First-principles data

With PBE+D2, we obtain for the (110) surface plane of ordered Cd0.5Zn0.5Te (I-42d, tetragonal) (thickness t = 8.9 Å) a valence band maximum below the vacuum level of 5.2 eV. With r²SCAN+D4, we obtain for the (11-20) surface of wurtzite MgO (P63mc) (5.0 Å film) a valence band maximum below the vacuum level of 5.6 eV. In experiments on MgO (Fm-3m), the ionisation energy is 6.7 eV (MIES).